Computed values

| formula | space group | system | functional | remark | result |
|---|---|---|---|---|---|
| NiAl7 | Fm-3m | - | r2SCAN | doubtful | density of states within about 0.4 eV of the Fermi level 0.443 states/eV per atom |
| Ba3Sn2BiO9 | P-3m1 | neutral Vac_Sn center, 30-atom cell | LDA | doubtful: a missing or small moment may come from starting with too little spin, or none | density of states within about 0.4 eV of the Fermi level 0.589 states/eV per atom |
| Ti3Rh4Au | R-3m | neutral Vac_Au center, 32-atom cell | r2SCAN | - | density of states within about 0.4 eV of the Fermi level 0.687 states/eV per atom |
| FePd2O6 | - | neutral Pd_Fe center in a sheet, 36-atom cell | LDA | - | density of states within about 0.4 eV of the Fermi level 0.312 states/eV per atom; spin polarisation near the Fermi level -92.12 %; net spin moment of the cell 5.998 μB; largest spin moment on one atom 1.725 μB |
| BaNiGe | Pnma | - | optB88-vdW | - | density of states within about 0.4 eV of the Fermi level 0.623 states/eV per atom |
| CrPt7 | Fm-3m | Fe_Pt center (next to 12 Pt), 14.3% Fe | r2SCAN | - | density of states within about 0.4 eV of the Fermi level 0.887 states/eV per atom; spin polarisation near the Fermi level 16.60 %; net spin moment of the cell 8.216 μB; largest spin moment on one atom 3.605 μB |
| ScFeIrRh | F-43m | neutral Ir-on-Sc antisite, 32-atom cell | N12 | - | density of states within about 0.4 eV of the Fermi level 0.995 states/eV per atom; spin polarisation near the Fermi level -53.31 %; net spin moment of the cell 33.93 μB; largest spin moment on one atom 3.061 μB |
| Y2Pt3AlSi4 | P-4m2 | - | HSE06 | - | density of states within about 0.4 eV of the Fermi level 0.240 states/eV per atom |
| Mo2Ga2C | P63/mmc | vanadium at the Mo position, 6.25% V | HSEsol | - | density of states within about 0.4 eV of the Fermi level 0.324 states/eV per atom |
| Ca4In2Ga2PN3 | I4mm | - | r2SCAN | doubtful | density of states within about 0.4 eV of the Fermi level 0.157 states/eV per atom |
| Zr3O | P6322 | Sc_Zr center, 1 in 18 | r2SCAN+SOC | - | density of states within about 0.4 eV of the Fermi level 0.639 states/eV per atom |
| Hf3Au2CuAl3 | P31m | neutral Al_Hf center, 27-atom cell | HSE06 | - | density of states within about 0.4 eV of the Fermi level 0.291 states/eV per atom |